Computed values

- amorphous In-Ga-Zn oxide (In:Ga:Zn = 1:1:4), Zn atom (bonded to 4 O; 3.20 Å from the defect) at an O vacancy with one H 3.0 Å away (charge -1; as H on metal; the missing O was bonded to 1 In and 2 Zn; the metals nearest to the vacant site are In at 1.5 Å, Zn at 1.7 Å, Zn at 2.6 Å, Ga at 3.1 Å and Zn at 3.1 Å): r2SCAN meta-GGA (remark: not checked against measurements; a learned potential made the glass; metals trap two of the electrons, and in HSE06 such forms are almost never as stable as charge +1; without the cell's charged background, about 0.2 eV higher per unit of positive charge; with the core hole its sign may differ) initial-state Zn 1s binding-energy shift (relative to its element's mean in the defect-free film) 0.62 eV, initial-state Zn 1s binding-energy shift (relative to the same atom without the defect) -0.05 eV
- a free-standing (001) film of 6 cation layers cut from θ (C2/m) Al2O3, indexed on a 11.8 × 2.9 × 5.6 Å cell, bare: r2SCAN+rVV10 (remark: not checked against measurements) effective coordination number in cation layer 2 (counted from the surface, mean of both faces) 4.9